Computed values

r2SCAN predicts that Au7NaRb2 [Cmmm] has a volume per atom of 26.6 Å^3/atom.
AFQMC on cohesion (against r2SCAN) predicts that Ba3Sb2O8 [R-3m] has a change in cohesive energy on going from DFT to auxiliary-field QMC of -0.03 eV atom⁻¹.